crystal, symmetry, functional, total magnetic moment per atom [μ_B/atom]
rhombohedral Nb₂MoBe₂C₄, R-3m, r2SCAN meta-GGA, 0.00